Simulation summary

LuInNb2O8 (space group Cm) | r²SCAN+D3(BJ)-ATM | one-third of the trace of the high-frequency dielectric tensor 4.124 | zero-frequency electronic refractive index (directional average) 2.031
Sr5BaS2Se4 (space group Cm) | DFT-PBEsol | one-third of the trace of the high-frequency dielectric tensor 5.258 | zero-frequency electronic refractive index (directional average) 2.293
Rb2InBiIBr5 (space group P1), on the lattice of K2InBiIBr5 | DFT-PBEsol (remark: doubtful) | one-third of the trace of the high-frequency dielectric tensor 6.159 | zero-frequency electronic refractive index (directional average) 2.482
CsGeSb (space group P3m1) | DFT-PBEsol (remark: doubtful) | one-third of the trace of the high-frequency dielectric tensor 21.55 | zero-frequency electronic refractive index (directional average) 4.643
KCl (potassium chloride) (space group Cmcm) | DFT-PBEsol | one-third of the trace of the high-frequency dielectric tensor 2.066 | zero-frequency electronic refractive index (directional average) 1.437 [experiment: KCl (phase not stated): refractive index = 1.49 (average index); KCl (rock-salt, Fm-3m): electronic permittivity = 2.17 (300 K)]
Zn2Cd3PbSe6 (space group Cm) | DFT-PBEsol | one-third of the trace of the high-frequency dielectric tensor 8.438 | zero-frequency electronic refractive index (directional average) 2.905
RbTaSCl4 (space group C2) | DFT-PBEsol | one-third of the trace of the high-frequency dielectric tensor 3.784 | zero-frequency electronic refractive index (directional average) 1.945
Rb2Na2TiSe4 (space group C222) | r²SCAN+D3(BJ) | one-third of the trace of the high-frequency dielectric tensor 3.599 | zero-frequency electronic refractive index (directional average) 1.897
Mg4N2Se (space group Cmcm) | DFT-PBEsol (remark: doubtful) | one-third of the trace of the high-frequency dielectric tensor 7.152 | isotropic average of the lattice thermal conductivity tensor at 300 K 4.041 W/m-K | direction-averaged lattice contribution to the thermal conductivity at 300 K with every element isotopically pure 4.104 W/m-K | zero-frequency electronic refractive index (directional average) 2.674
Zn2SnSiSb2P2 (space group P1) | DFT-PBEsol (remark: doubtful) | one-third of the trace of the high-frequency dielectric tensor 15.76 | zero-frequency electronic refractive index (directional average) 3.970
Y2SH4 (space group R-3m) | DFT-PBEsol (remark: doubtful) | one-third of the trace of the high-frequency dielectric tensor 8.698 | zero-frequency electronic refractive index (directional average) 2.949
AlZnAsSe (space group R3m) | DFT-PBEsol | one-third of the trace of the high-frequency dielectric tensor 8.456 | zero-frequency electronic refractive index (directional average) 2.908
AlInCdSe3Te (space group P1), [100] axis strained uniaxially by +3.6% | DFT-PBEsol (remark: doubtful) | one-third of the trace of the high-frequency dielectric tensor 7.846 | zero-frequency electronic refractive index (directional average) 2.801
Al2Ag2S3Te (space group C2) | EV93 | one-third of the trace of the high-frequency dielectric tensor 5.875 | zero-frequency electronic refractive index (directional average) 2.424
LaInO3 (space group R-3c) | r²SCAN+D4 | one-third of the trace of the high-frequency dielectric tensor 4.490 | zero-frequency electronic refractive index (directional average) 2.119 | birefringence (ne − no) -0.118
CaZnSbH (space group P3m1) | DFT-r2SCAN | one-third of the trace of the high-frequency dielectric tensor 10.49 | zero-frequency electronic refractive index (directional average) 3.239